DFT results

Calculations on CuAlNF (space group P3m1) with r²SCAN (remark: doubtful) yield a harmonic mean of the directional hole effective masses of 3.606 m_0. Calculations on SnGeSe2 (space group Pmc2_1, #26) ((001)-plane biaxial strain: -0.5%) with rev-vdW-DF2 yield a harmonic mean of the directional hole effective masses of 0.338 m_0, a ΔE vs. the undeformed cell of 0.411 meV per atom and an average in-plane stress (tensile positive) of -0.434 GPa. Calculations on Se (space group P3_121, #152) ([11-20] axis strained uniaxially by -1%) with PBE+D3(BJ) yield a harmonic mean of the directional hole effective masses of 0.231 m_0, a ΔE vs. the undeformed cell of 0.207 meV per atom and an axial stress under uniaxial loading (tensile positive) of -0.244 GPa. Measurements on unstrained Se (trigonal, P3121) find a hole mass of 1.4 m_e (density-of-states). With PBEsol, we obtain for Li2TaNbO6 (space group R-3, #148) a harmonic mean of the directional hole effective masses of 1.706 m_0, a G_Hill of 99.40 GPa, a Young's modulus E in the Hill approximation of 243.9 GPa, a single-crystal elastic constant C11 of 270.3 GPa and a single-crystal elastic constant C12 of 51.66 GPa. With PBE, we obtain for HfSiC2 (space group P6_3mc, #186) a harmonic mean of the directional hole effective masses of 0.399 m_0, a G_Hill of 58.51 GPa, a Young's modulus E in the Hill approximation of 156.7 GPa, a single-crystal elastic constant C11 of 277.5 GPa and a single-crystal elastic constant C12 of 89.50 GPa. With LDA, we obtain for GeSSe (space group I212121) (remark: doubtful: it relaxed to a cell whose proportions differ from the given one's by over 8%) a harmonic mean of the directional hole effective masses of 0.416 m_0, a G_Hill of 16.34 GPa, a Young's modulus E in the Hill approximation of 40.59 GPa, a Poisson's ratio (Voigt–Reuss–Hill average) of 0.242 and an isotropic aggregate V_P of 3.337 km s⁻¹. Calculations on CdTeMoO6 (space group P-42_1m, #113) (-4.5% (001) biaxial strain, out-of-plane dimension fixed) with GLLB-SC yield a harmonic mean of the directional hole effective masses of 3.212 m_0. Calculations on MgZnTi2O6 (space group R3, #146) with WC (remark: doubtful) yield a harmonic mean of the directional hole effective masses of 2.034 m_0. Calculations on Cd2MgMoO6 (space group I4/m) with LDA (remark: doubtful) yield a harmonic mean of the directional hole effective masses of 3.874 m_0. Calculations on TiGeO4 (space group P-421m) (on the lattice of HfGeO4) with PBEsol yield a harmonic mean of the directional hole effective masses of 1.749 m_0. Calculations on NaLaSn2O6 (space group P4/mmm) with PBEsol (remark: doubtful) yield a harmonic mean of the directional hole effective masses of 1.984 m_0. Calculations on Zr2N2O (space group I4/mmm) with LDA (remark: doubtful) yield a harmonic mean of the directional hole effective masses of 0.656 m_0.